Calculated properties

With DFT-LDA, we obtain for a neutral Te-on-Mo antisite defect (next to 1 S, 3 Se and 2 Te) in Mo4S2Se5Te in Pm, monoclinic (24-atom cell) a calculated gap between filled and empty levels of 0.056 eV.
Calculations on the neutral Sb vacancy (site 3 of 3) in ordered AlP0.25Sb0.75 in R3m, rhombohedral (32-atom cell) with GGA-PBEsol yield a calculated gap between filled and empty levels of 0.000 eV.